Simulation summary

formula, symmetry, expt., method, result
TcO3, Pm-3m, -, DFT (r2SCAN), density ρ 4.66 g/cm^3; decomposition energy (negative if stable) 14 meV/atom; atomization energy per atom 5.14 eV per atom; Fermi-level density of states 0.24 per eV per atom
FrRbHfF₆, "P6₃mc, no. 186", -, DFT (r2SCAN), density ρ 5.55 g/cm^3; decomposition energy (negative if stable) 22 meV/atom
LiMoO3, Cc, -, r2SCAN+U, density ρ 4.90 g/cm^3; decomposition energy (negative if stable) 91 meV/atom
Na3MnPO, P4/nmm, -, DFT (r2SCAN), density ρ 2.82 g/cm^3; decomposition energy (negative if stable) 94 meV/atom; atomization energy per atom 3.08 eV per atom
LaNi₂O₆, "P-31m, no. 162", -, r2SCAN+U, density ρ 5.49 g/cm^3; decomposition energy (negative if stable) 186 meV/atom; Fermi-level density of states 0.71 per eV per atom
WSe3Br6, P-1, -, r2SCAN+rVV10, density ρ 5.01 g/cm^3; decomposition energy (negative if stable) 20 meV/atom; atomization energy per atom 2.90 eV per atom
Rb3AlF6, Fm-3m, -, DFT (PBE), density ρ 3.58 g/cm^3; decomposition energy (negative if stable) 6 meV/atom; atomization energy per atom 4.40 eV per atom
Np₃Zr₃Ru₄Hg₂, "P4/mmm, no. 123", -, DFT (PBE), density ρ 12.27 g/cm^3; decomposition energy (negative if stable) 89 meV/atom; atomization energy per atom 5.37 eV per atom; Fermi-level density of states 1.42 per eV per atom
LuBi3O4Se2, Cm, -, r2SCAN+rVV10, density ρ 8.97 g/cm^3; decomposition energy (negative if stable) 25 meV/atom; atomization energy per atom 4.61 eV per atom
RbAg₂F₅, "Cmmm, no. 65", -, DFT (r2SCAN), density ρ 5.11 g/cm^3; decomposition energy (negative if stable) 80 meV/atom; atomization energy per atom 3.07 eV per atom
Sr₂CoO₃Cl, "P2₁/m, no. 11", -, r2SCAN+U, density ρ 4.80 g/cm^3; decomposition energy (negative if stable) -35 meV/atom
TlLuTe2, R-3m, "density = 7.73 g/cm³ (α-NaFeO2 type, X-ray density)", DFT (PBE), density ρ 7.69 g/cm^3; decomposition energy (negative if stable) -53 meV/atom; atomization energy per atom 3.74 eV per atom
Fe₂AsO₆, "Pmn2₁, no. 31", -, r2SCAN+U, density ρ 4.99 g/cm^3; Fermi-level density of states 0.117 per eV per atom
KAlWO₅, "P-3m1, no. 164", -, DFT (r2SCAN), density ρ 4.63 g/cm^3; atomization energy per atom 5.91 eV per atom
K2BaGeS4, Cmc21, -, DFT (PBE), density ρ 3.02 g/cm^3; decomposition energy (negative if stable) 29 meV/atom; atomization energy per atom 3.68 eV per atom
LiV3O4, Pmmm, -, r2SCAN+U, density ρ 4.95 g/cm^3; decomposition energy (negative if stable) 6 meV/atom; Fermi-level density of states 0.18 per eV per atom
Mn₂FeF₆, "C2/m, no. 12", -, r2SCAN+U, density ρ 4.14 g/cm^3; decomposition energy (negative if stable) 46 meV/atom
Zn₂Ru₅Se₁₀S₂, "Pca2₁, no. 29", -, DFT (r2SCAN), density ρ 7.24 g/cm^3; decomposition energy (negative if stable) 38 meV/atom; atomization energy per atom 4.04 eV per atom
UPtAs, P63mc, -, DFT (r2SCAN), density ρ 13.34 g/cm^3; decomposition energy (negative if stable) -8 meV/atom; atomization energy per atom 5.67 eV per atom; Fermi-level density of states 0.49 per eV per atom
La3Tb2Mg3, Pn-3m, -, DFT (PBE), density ρ 5.39 g/cm^3; decomposition energy (negative if stable) 84 meV/atom; Fermi-level density of states 1.62 per eV per atom
LiFeS₂, "P1, no. 1", -, DFT (r2SCAN), density ρ 2.67 g/cm^3; decomposition energy (negative if stable) 17 meV/atom; atomization energy per atom 3.94 eV per atom
LaNb₃O₆, "Immm, no. 71", -, DFT (r2SCAN), density ρ 6.64 g/cm^3; atomization energy per atom 6.88 eV per atom; Fermi-level density of states 0.31 per eV per atom
Ca2NiO2(PO4), Cmc21, -, r2SCAN+U, density ρ 3.66 g/cm^3; decomposition energy (negative if stable) 83 meV/atom
OsBe₄B, "R3m, no. 160", -, DFT (r2SCAN), density ρ 7.97 g/cm^3; atomization energy per atom 5.12 eV per atom; Fermi-level density of states 0.38 per eV per atom
CsSbF₆, "R-3, no. 148", -, r2SCAN+rVV10, density ρ 4.47 g/cm^3; decomposition energy (negative if stable) -98 meV/atom; atomization energy per atom 3.95 eV per atom
GdZn₂, "Imma, no. 74", -, DFT (PBE), density ρ 7.73 g/cm^3; decomposition energy (negative if stable) -35 meV/atom; atomization energy per atom 2.36 eV per atom; Fermi-level density of states 0.91 per eV per atom
Cs₂MgHg₂Te₄, "I-42d, no. 122", -, DFT (PBE), density ρ 3.52 g/cm^3; decomposition energy (negative if stable) 57 meV/atom; atomization energy per atom 2.06 eV per atom
Li₂CoGe, "F-43m, no. 216", -, DFT (r2SCAN), density ρ 4.70 g/cm^3; decomposition energy (negative if stable) 111 meV/atom; atomization energy per atom 3.11 eV per atom; Fermi-level density of states 0.25 per eV per atom
Rh₆Ga₃Si, "Pmn2₁, no. 31", -, DFT (r2SCAN), density ρ 10.51 g/cm^3; decomposition energy (negative if stable) 22 meV/atom; atomization energy per atom 5.25 eV per atom; Fermi-level density of states 0.42 per eV per atom
Sr₃C₆Se₂Cl₂, "P-3m1, no. 164", -, r2SCAN+rVV10, density ρ 3.48 g/cm^3; atomization energy per atom 5.99 eV per atom; Fermi-level density of states 0.001 per eV per atom
Ce3InP, Pm-3m, -, DFT (PBE), density ρ 6.02 g/cm^3; decomposition energy (negative if stable) 203 meV/atom; atomization energy per atom 4.33 eV per atom; Fermi-level density of states 1.87 per eV per atom
CsBaF₃, "R3c, no. 161", -, r2SCAN+rVV10, density ρ 4.50 g/cm^3; decomposition energy (negative if stable) 72 meV/atom; atomization energy per atom 4.76 eV per atom